DFT results

[HSE06 hybrid DFT] Pb₄GeSe₂Te₃ [I4mm, no. 107]: calculated Eg^dir = 1.108 eV
[DFT (PBEsol)] SrCaCoMoO6 [P42/m]: magnetization M = 0.3 Bohr magnetons per atom
[WC] GaSb (gallium antimonide) [P2/m, no. 10], on the lattice of GaBi: DOS near EF (about ±0.2 eV) = 0.494 states/eV per atom, mean Fermi velocity ⟨vF⟩ = 9.688 10⁵ m/s
[r2SCAN meta-GGA] Sc6In2CN [P4/mmm]: ΔHf = -1.1 eV/atom